Computed values

crystal	space group	system	functional	remark	A_iso(¹¹⁵In) [MHz]	b(¹¹⁵In) (A∥ = a + 2b) [MHz]
InGaZnO4	P2/m	antisite Zn on the Ga sublattice (Zn_{Ga}), Ga and Zn ordered in rows, charge +1, spin 1, about Cs symmetry, nucleus: In with 6 O at 2.15 to 2.23 Å, 4.66 Å from the atom with the most spin	hybrid DFT (HSE06)	the isotropic part lacks core polarization	-21.0	0.29
bixbyite In2O3	Ia-3	Mn replacing In (Mn_{In}), charge 0, spin 2, on the In site with 6 O at a mean 2.19 Å, about C2 symmetry, nucleus: In with 6 O at 2.13 to 2.25 Å, 3.31 Å from the atom with the most spin, mean of 2 alike	hybrid DFT (HSE06)	the isotropic part lacks core polarization	22.7	1.01